compound & system & method & remark & result \\
\hline
monolayer MoS2, after adsorbing 8.6 H per nm² & reaction H(g) → H(surface), 1.40 nm² cell & HSE06//r2SCAN+rVV10 & not checked against measurements; a rebuilt layer, which a real surface needn't reach & average reaction energy from zero to this coverage -1.34 eV \\
Si(100)-(2×1), with one H on each dimer atom, after replacing 6.8 H per nm² by F & reaction H(surface) + 1/2 F2(g) → F(surface) + 1/2 H2(g), 1.18 nm² cell & RPBE//r2SCAN+rVV10 & r2SCAN+rVV10 missed its lab check on metals & average reaction energy from zero to this coverage -3.50 eV \\
HF/hydroxylated In$_2$O$_3$(111) (bixbyite, 4.5 HF per nm² adsorbed on a surface with 3.4 bridging OH per nm²) & reaction HF(g) → HF(surface, split or whole), 1.78 nm² cell & r2SCAN+rVV10 & not checked against measurements; a rebuilt layer, which a real surface needn't reach & average reaction energy from zero to this coverage -1.48 eV; interval-averaged reaction energy (coverage from 3.4/nm² to the current coverage) -1.30 eV \\
H-covered amorphous InGaZnO$_4$ (12.0 H/nm², initially bare) & reaction 1/2 H2(g) → H(surface), 1.16 nm² cell & rev-vdW-DF2//r2SCAN+rVV10 & not checked against measurements; a rebuilt layer, which a real surface needn't reach; one patch of a glass that a learned potential made & average reaction energy from zero to this coverage -0.37 eV; interval-averaged reaction energy (coverage from 6.9/nm² to the current coverage) -0.19 eV \\
initially bare amorphous HfO$_2$ slab with 0.8 O/nm² removed and 2 Br added in place of each & reaction O(surface) + 2 HBr(g) → 2 Br(surface) + H2O(g), 1.20 nm² cell & RPBE//r2SCAN+rVV10 & not checked against measurements; one patch of a glass that a learned potential made & average reaction energy from zero to this coverage -1.75 eV \\
initially bare wurtzite ZnO(10-10), after replacing 1.5 O per nm² by 2 F each & reaction O(surface) + F2(g) → 2 F(surface) + 1/2 O2(g), 1.34 nm² cell & r2SCAN+rVV10 & not checked against measurements & average reaction energy from zero to this coverage -4.89 eV \\
initially bare TiN(100), after adsorbing 22.4 F per nm² & reaction 1/2 F2(g) → F(surface), 0.71 nm² cell & rev-vdW-DF2//r2SCAN+rVV10 & not checked against measurements; a rebuilt layer, which a real surface needn't reach; the slab may be too thin & average reaction energy from zero to this coverage -3.68 eV; interval-averaged reaction energy (coverage from 16.8/nm² to the current coverage) -3.70 eV \\
anatase TiO$_2$(101) with 1.7 HF per nm² adsorbed on the clean surface & reaction HF(g) → HF(surface, split or whole), 1.16 nm² cell & r2SCAN+rVV10 & not checked against measurements & average reaction energy from zero to this coverage -1.35 eV; interval-averaged reaction energy (coverage from 0.9/nm² to the current coverage) -1.47 eV \\
initially bare Pt(111), after adsorbing 22.5 O per nm² & reaction 1/2 O2(g) → O(surface), 0.80 nm² cell & RPBE//r2SCAN+rVV10 & r2SCAN+rVV10 missed its lab check; a rebuilt layer, which a real surface needn't reach; r2SCAN+rVV10's magnetism here may be an artefact & average reaction energy from zero to this coverage -0.45 eV; interval-averaged reaction energy (coverage from 15.0/nm² to the current coverage) -0.54 eV \\
initially pristine α-Al$_2$O$_3$(0001) after substitution of 2 Cl for each of 7.3 O atoms per nm² & reaction O(surface) + 2 HCl(g) → 2 Cl(surface) + H2O(g), 1.37 nm² cell & rev-vdW-DF2//r2SCAN+rVV10 & not checked against measurements; a rebuilt layer, which a real surface needn't reach & average reaction energy from zero to this coverage -0.49 eV; interval-averaged reaction energy (coverage from 5.1/nm² to the current coverage) 0.36 eV \\
initially bare Si0.5Ge0.5(100), with buckled dimers (p(2×2)), after adsorbing 6.5 HCl per nm² & reaction HCl(g) → HCl(surface, split or whole), 1.23 nm² cell & HSE06//r2SCAN+rVV10 & r2SCAN+rVV10 missed its lab check on metals; a rebuilt layer, which a real surface needn't reach; one random arrangement of the alloy & average reaction energy from zero to this coverage -1.55 eV; interval-averaged reaction energy (coverage from 4.9/nm² to the current coverage) -0.75 eV \\
O adsorbed on clean Cu(100), coverage 23.7 nm⁻² & reaction 1/2 O2(g) → O(surface), 1.01 nm² cell & rev-vdW-DF2//r2SCAN+rVV10 & r2SCAN+rVV10 missed its lab check; a rebuilt layer, which a real surface needn't reach; its electronic state is in doubt; r2SCAN+rVV10's magnetism here may be an artefact & average reaction energy from zero to this coverage -1.39 eV; interval-averaged reaction energy (coverage from 15.8/nm² to the current coverage) -1.31 eV \\
(0001)-oriented AlN with NH$_2$ (θ = 0.75) and NH$_3$ (θ = 0.25) on separate top Al atoms, after Cl-for-NH$_2$ substitution at an areal density of 3.0 × 10¹⁴ cm⁻² & reaction NH2(surface) + HCl(g) → Cl(surface) + NH3(g), 1.00 nm² cell & rev-vdW-DF2//r2SCAN+rVV10 & not checked against measurements; the polar slab has an unscreened field & average reaction energy from zero to this coverage -0.96 eV; interval-averaged reaction energy (coverage from 1.0/nm² to the current coverage) -0.90 eV \\
rearranged NH$_2$/NH-terminated amorphous Si$_3$N$_4$ after adsorption of 3.4 HCl/nm² & reaction HCl(g) → HCl(surface, split or whole), 1.16 nm² cell & RPBE//r2SCAN+rVV10 & not checked against measurements; a rebuilt layer, which a real surface needn't reach; its edge-sharing tetrahedra may be unusually reactive; one patch of a glass that a learned potential made & average reaction energy from zero to this coverage -1.17 eV; interval-averaged reaction energy (coverage from 1.7/nm² to the current coverage) -1.07 eV \\
S adsorbed on clean Ni(111), coverage 14.4 nm⁻² & reaction 1/2 S2(g) → S(surface), 0.62 nm² cell & RPBE//r2SCAN+rVV10 & r2SCAN+rVV10 missed its lab check; a rebuilt layer, which a real surface needn't reach; its electronic state is in doubt & average reaction energy from zero to this coverage -1.41 eV; interval-averaged reaction energy (coverage from 9.6/nm² to the current coverage) -0.95 eV \\
F adsorbed on clean GaN(10$\bar{1}$0), coverage 2.0 nm⁻² & reaction 1/2 F2(g) → F(surface), 0.99 nm² cell & r2SCAN+rVV10 & not checked against measurements & average reaction energy from zero to this coverage -3.08 eV \\